DFT results

Calculations on the reaction Ti-O + HF → Ti-F + H-O of one molecule with one Ti-O bond in SrTiO3 glass (at one 1.84 Å bond picked for a low product, with the attacked Ti bonded to 5 O, and the leaving O to 1 Ti and 4 Sr at angles of 89°, 95°, 105° and 159° to the bond) with PBE0-D3(BJ) on r2SCAN+rVV10 geometries (remark: a learned potential made the glass; the molecule falls apart with no barrier; the attacked bond doesn't fully break) yield a calculated zone-centre energy gap of the cell at the product geometry of 5.69 eV. With PBE0-D3(BJ) on r2SCAN+rVV10 geometries, we obtain for the reaction Ge-Se + H2S → Ge-SH + H-Se of one molecule with one Ge-Se bond in GeSe2 glass (one bond selected for low ETS, r = 2.44 Å, CN(attacked Ge) = 2 Se, CN(leaving Se) = 2 Ge, θ(Ge–Se–Ge) = 94°) (remark: a learned potential made the glass) a calculated E_LUMO − E_HOMO at Γ for the starting cell without the molecule of 2.39 eV and a calculated Eg (supercell, Γ, pre-reaction complex) of 2.39 eV.